DFT results

HISS gives Sb on the Si site (Sb_{Si}) (site 3 of 5) in monoclinic Sn₆GeSi₅ in Pm (1 of 10 replaced) a near-Fermi-level density of states (DOS, window half-width ≈ 0.4 eV) of 0.132 states/eV per atom.

revTPSS gives Ti3CoZn2 in P4/mmm (remark: doubtful: the cells may be in different spin or electronic states, so their differences needn't come from the stated change) a near-Fermi-level density of states (DOS, window half-width ≈ 0.4 eV) of 0.952 states/eV per atom.

DFT-PBEsol gives tetragonal TaYGe in I4/mmm a near-Fermi-level density of states (DOS, window half-width ≈ 0.4 eV) of 0.870 states/eV per atom.

DFT (r2SCAN) gives AlZr₃C₂ MAX phase a near-Fermi-level density of states (DOS, window half-width ≈ 0.4 eV) of 0.270 states/eV per atom.

r2SCAN+SOC gives orthorhombic Al₂Cu₃Y in Cmmm a near-Fermi-level density of states (DOS, window half-width ≈ 0.4 eV) of 0.374 states/eV per atom.

hybrid DFT (HSE06) gives Sn on the Al site (Sn_{Al}) in trigonal Al₂C in P-3m1 (1 of 18 replaced) a near-Fermi-level density of states (DOS, window half-width ≈ 0.4 eV) of 0.093 states/eV per atom.

r2SCAN+SOC predicts that a neutral N monovacancy (V_{N}) (site 1 of 2) in hexagonal InZr₄N₃ in P6₃/mmc (supercell of 48 atoms) has a near-Fermi-level density of states (DOS, window half-width ≈ 0.4 eV) of 0.320 states/eV per atom.

DFT-PBEsol gives a neutral Ru-on-Zr antisite defect (Ru_{Zr}) in tetragonal RuZr₄ in I4/m (supercell of 25 atoms) a near-Fermi-level density of states (DOS, window half-width ≈ 0.4 eV) of 1.020 states/eV per atom.

DFT (LDA) gives Al substituting for Zn in BaMgZn2Ga2 in P-3m1 (1 in 18) a near-Fermi-level density of states (DOS, window half-width ≈ 0.4 eV) of 0.452 states/eV per atom.

HISS gives a neutral Se monovacancy (V_{Se}) (site 1 of 3) in monoclinic Hf₂Se₃Te in C2/m (supercell of 24 atoms) a near-Fermi-level density of states (DOS, window half-width ≈ 0.4 eV) of 0.226 states/eV per atom.

hybrid DFT (HSE06) gives a neutral H interstitial in Ca2La3Sn3 in P63/mcm (32-atom cell) a near-Fermi-level density of states (DOS, window half-width ≈ 0.4 eV) of 0.321 states/eV per atom.

r2SCAN+SOC predicts that tetragonal In₄GeS₃ in I4/mmm (remark: doubtful) has a near-Fermi-level density of states (DOS, window half-width ≈ 0.4 eV) of 0.242 states/eV per atom.

AM05 predicts that a neutral Ni-on-Al antisite (9-fold site) in La3NiAl5 in P31m (27-atom cell) has a near-Fermi-level density of states (DOS, window half-width ≈ 0.4 eV) of 0.674 states/eV per atom.

DFT (LDA) predicts that MgTiPd14 in P4/mmm has a near-Fermi-level density of states (DOS, window half-width ≈ 0.4 eV) of 1.094 states/eV per atom.

DFT-PBEsol gives a neutral Cu-on-Al antisite in CuAlGe in F-43m (24-atom cell) a near-Fermi-level density of states (DOS, window half-width ≈ 0.4 eV) of 0.288 states/eV per atom.

HISS gives Au substituting for Mn in MnAl in Pm-3m (1 in 16) a near-Fermi-level density of states (DOS, window half-width ≈ 0.4 eV) of 0.257 states/eV per atom, a spin polarisation in the vicinity of the Fermi level of -46.55 %, a total spin moment per cell of 55.87 μB and a maximum site-projected spin moment of 4.164 μB.